DFT results

AM05 predicts that Mg5ZnO6 [P-4m2] (at 6 GPa) has a computed Eg of 2.59 eV.

evGW@r2SCAN gives cubic InHgF3 [Pm-3m, cubic] a computed Eg of 4.35 eV.

vdW-DF3-opt2 gives wurtzite cadmium monoxide a computed Eg of 0.00 eV. In experiments on CdO (phase not stated), the band gap is 0.84 eV (indirect).

mTASK predicts that trigonal zinc silicon nitride (ZnSiN2) [P3m1, trigonal] (at 9 GPa) has a computed Eg of 2.09 eV.

DFT-HSE06 gives monoclinic ZnN6 [C2, monoclinic] (-2.4% biaxial strain in the (001) plane, other dimensions held) a computed Eg of 4.81 eV.

DFT-HSE06 gives trigonal PbB2O3F2 [P31m, trigonal] a computed Eg of 6.83 eV.

DFT (LDA) predicts that monoclinic Cu5In [P2/m, monoclinic] has a computed Eg of 0.00 eV.

DFT-HSE06 gives tetragonal Cu2FeI4 [I-42m, tetragonal] (remark: doubtful) a computed Eg of 2.60 eV.

DFT-r2SCAN predicts that monoclinic Rb2Zn2OSe2 [C2/m, monoclinic] (+2% uniaxial strain along [100]) has a computed Eg of 2.39 eV.

HSE12 predicts that CdZn3Se3Te [R3m] has a computed Eg of 1.80 eV.

DFT (LDA) predicts that Ti2Ag [I4/mmm] (-1% uniaxial strain along [001]) has a computed Eg of 0.00 eV.

DFT-HSE06 gives B2 AuMg [Pm-3m, cubic] a computed Eg of 0.00 eV.